{"formula": "(101) surface of α-cristobalite SiO₂ with 4.9 Q³ silanols/nm²", "case": "band of the O-H stretch of weakly hydrogen-bonded OH bonded to Si (2 modes per cell) at the reacting site before the step O-H* + HfBr4 → O-HfBr3* + HBr, computational cell 1.6 nm² in area", "xc": "r²SCAN+rVV10", "remark": "such values missed their lab check in r2SCAN+rVV10; rough for a hydrogen-bonded group", "anharmonic frequency (Morse estimate) [cm⁻¹]": 3499}
{"formula": "β-Si3N4(0001) with 6.0 NH2 and 6.0 NH per nm²", "case": "band of the N-H stretch of weakly hydrogen-bonded NH2 bonded to Hf and Si (the higher in wavenumber of 2 such; one mode per cell) at the reacting site after the step N-HfCl3* + NH3 → N-HfCl2(NH2)* + HCl (earlier: HfCl4 binds at N-H and loses Cl as HCl), 1.5 nm² cell", "xc": "r²SCAN+rVV10", "remark": "such values missed their lab check in r2SCAN+rVV10; the product may have lower forms; rough for a hydrogen-bonded group", "anharmonic frequency (Morse estimate) [cm⁻¹]": 3357}